r2SCAN run on PtCd2 (space group P4/mmm) finished: enthalpy of formation = -0.37 eV atom⁻¹
r2SCAN run on Sc2LiSbO6 (space group R3) finished: enthalpy of formation = -2.82 eV atom⁻¹
r2SCAN run on InRhY2 (space group P4/mmm) finished: enthalpy of formation = -0.74 eV atom⁻¹
r2SCAN run on (H3O)LiSeO4 (space group Cc) finished: enthalpy of formation = -1.11 eV atom⁻¹
r2SCAN run on MnZrAs (space group F-43m) finished: enthalpy of formation = -0.33 eV atom⁻¹
r2SCAN run on Sc2N (space group R-3m) finished: enthalpy of formation = -1.42 eV atom⁻¹
r2SCAN run on tI32-BaGe3 finished: enthalpy of formation = -0.33 eV atom⁻¹
r2SCAN run on RuYSiH (space group P4/nmm) finished: enthalpy of formation = -0.85 eV atom⁻¹